alpha-Al2O3, pair made of an Y-on-Al substitution and a Mg-on-Al substitution, charge +2, spin 3/2, about C1 symmetry, nucleus: O with 2 Al at 1.91 to 1.92 Å, 1 Mg at 2.00 Å, 1 Y at 2.12 Å and 1 O at 2.18 Å, 2.62 Å from the atom with the most spin / PBEsol on HSE06 geometries / isotropic ¹⁷O hyperfine constant A_iso -16.1 MHz / axial component of the ¹⁷O hyperfine tensor, (A∥ − A_iso)/2 -15.0 MHz / ¹⁷O quadrupole coupling constant -4.09 MHz / local spin population from Voronoi analysis 0.296 electrons
monoclinic HfO2, pair made of a Sn-on-Hf substitution and a Si-on-Hf substitution, charge -1, spin 1/2, about C1 symmetry, nucleus: O with 3 Hf at 2.14 to 2.27 Å and 1 Sn at 2.33 Å, 2.33 Å from the atom with the most spin / PBEsol on HSE06 geometries (remark: this charge is never the stable one) / isotropic ¹⁷O hyperfine constant A_iso -58.1 MHz / axial component of the ¹⁷O hyperfine tensor, (A∥ − A_iso)/2 -12.7 MHz / ¹⁷O quadrupole coupling constant 1.13 MHz / local spin population from Voronoi analysis 0.099 electrons
beta-Ga2O3 (C2/m), pair made of a Fe-on-Ga substitution and a Ca-on-Ga substitution, charge -1, spin 5/2, on the Ga site with 6 O at a mean 2.00 Å and the Ga site with 6 O at a mean 2.00 Å, about C1 symmetry, nucleus: O with 2 Ga at 1.82 to 1.92 Å and 1 Fe at 1.98 Å, 1.98 Å from the atom with the most spin / DD-PBE0 on HSE06 geometries / isotropic ¹⁷O hyperfine constant A_iso -13.4 MHz / axial component of the ¹⁷O hyperfine tensor, (A∥ − A_iso)/2 -2.60 MHz / local spin population from Voronoi analysis 0.117 electrons
HfZrO4 (Pc), Sc on Hf's site, polar orthorhombic phase, Hf and Zr in alternate (001) planes, charge 0, spin 1/2, about C1 symmetry, nucleus: O with 2 Zr at 2.04 to 2.14 Å and 1 Hf at 2.15 Å, 2.77 Å from the atom with the most spin / r2SCAN on HSE06 geometries (remark: a lower, rearranged state exists; in a test radical the isotropic part was over 25% off the all-electron value) / isotropic ¹⁷O hyperfine constant A_iso -5.68 MHz / axial component of the ¹⁷O hyperfine tensor, (A∥ − A_iso)/2 -4.79 MHz
monoclinic ZrO2, Pb-on-Zr substitution, charge +1, spin 1/2, about C1 symmetry, nucleus: O with 2 Zr at 2.08 to 2.13 Å, 1 O at 2.31 Å and 1 Pb at 2.49 Å, with the most spin / r2SCAN on HSE06 geometries (remark: in a test radical the isotropic part was over 25% off the all-electron value) / isotropic ¹⁷O hyperfine constant A_iso -74.8 MHz / axial component of the ¹⁷O hyperfine tensor, (A∥ − A_iso)/2 -78.7 MHz